Computed values

- InAlPSb (P3m1), Cd replacing In, 1/9 substitution: r2SCAN meta-GGA ΔE_sub 0.14 eV
- YThN2 (P4/mmm): AM05 (remark: doubtful: it includes the strain energy of another functional's geometry) mixing energy relative to ThN and YN in the Fm-3m structure 20.79 meV atom⁻¹
- B1 magnesium monosulfide: DFT (PBE) calculated maximum bandgap in the neighbourhood of the Fermi energy 2.773 eV, calculated electronic gap between occupied and empty levels 2.773 eV
- TiSnSe4 (P-3m1), neutral Se vacancy defect (next to 3 Ti), 24-atom cell, chemical potentials of the pure elements: PBE+D3(BJ) defect formation enthalpy ΔHf 2.58 eV